Computed values

[r²SCAN] ScFe6Ge6 (P6/mmm), (10-10) surface, ending in 2 Ge over 4 Fe and, on the other side, ending in ScFe2Ge2 over 2 Ge: averaged surface energy E_surf = 1.38 J/m², mean tensile surface stress averaged over in-plane directions = 1.2 N/m
[r²SCAN] TiTa3C4(100) (No. 221), top layer Ta2C2, then TiTaC2 and, on the other side, top layer TiTaC2, then Ta2C2: averaged surface energy E_surf = 1.69 J/m², mean tensile surface stress averaged over in-plane directions = 4.2 N/m
[r²SCAN] CuCr2O4(110) (No. 141), top layer 2 O, then 2 Cr and, on the other side, top layer Cu, then 2 O: averaged surface energy E_surf = 1.53 J/m², mean tensile surface stress averaged over in-plane directions = -1.5 N/m
[r²SCAN] LuCuIn(11-21) (No. 189), top layer 2 Cu, then 2 Lu and, on the other side, top layer CuIn, then Lu: averaged surface energy E_surf = 1.25 J/m², mean tensile surface stress averaged over in-plane directions = 1.1 N/m
[r²SCAN] LaPt2In7 (I4/mmm), (103) surface, ending in La over In and, on the other side, ending in In over In, In and Pt: averaged surface energy E_surf = 0.94 J/m², mean tensile surface stress averaged over in-plane directions = 1.1 N/m
[r²SCAN] Hf4N(111) (No. 221), top layer 4 Hf, then N and, on the other side, top layer N, then 4 Hf: averaged surface energy E_surf = 2.07 J/m², mean tensile surface stress averaged over in-plane directions = -1.0 N/m
[r²SCAN] Sc3IrGa5(10-11) (No. 189), top layer half a plane of Ga, then Sc: averaged surface energy E_surf = 1.69 J/m², mean tensile surface stress averaged over in-plane directions = 0.6 N/m
[r²SCAN] C15 ZrZn2 (Fd-3m), (111) surface, ending in 3 Zn over Zr and, on the other side, ending in Zr over Zn: averaged surface energy E_surf = 1.69 J/m², mean tensile surface stress averaged over in-plane directions = 1.5 N/m